Calculated properties

DFT-PBEsol gives monoclinic (P21/c) ZrO2 (clamped to the polar phase's (101) plane at -2% biaxial strain, in its own lowest orientation) (remark: not checked against measurements; the monoclinic phase is strongly distorted) a shortest edge of the pseudocubic cell of 4.950 Å, a middle edge of the pseudocubic cell of 5.204 Å and a longest edge of the pseudocubic cell of 5.471 Å. HSE06 on r2SCAN geometries gives ZnO (P63mc) with Sc on 2.78% of the Zn sites (1.2×10²¹ cm⁻³) (periodic array of neutral dopants, at the undoped r2SCAN lattice, no spin-orbit coupling) (remark: not checked against measurements) a shift of the valence band edge on doping (aligned at the host's cores) of -0.032 eV, a spectral weight kept by the valence band edge of 90 %, a share of the valence band edge on Sc of 0.1 %, a shift of the conduction band edge on doping (aligned at the host's cores) of -0.104 eV, a spectral weight kept by the conduction band edge of 99 % and a share of the conduction band edge on Sc of 1.1 %. RPBE at r2SCAN's lattice gives N_{i} in cubic In2O3 (charge 0, C1 symmetry, local vibrational mode: the 3rd highest of 3, in a phonon gap) (remark: its lab check passed, but had no case like this) a harmonic wavenumber of 284 cm-1. rev-vdW-DF2 predicts that the reaction Ir(CH3CH(CH2)CH3)(CO)3* → Ir(CH3C(CH2)CH3)(CO)3* + H* on Al/Ir-terminated IrAl(110) (remark: further bonds break past the saddle) has a C-H distance in the transition state (breaking bond) of 1.55 Å, a magnitude of the transition state's imaginary frequency (rigid slab) of 621 cm-1, a net Bader charge on the adsorbate in the transition state of -1.10 e and a zero-point correction to the forward barrier of -0.16 eV.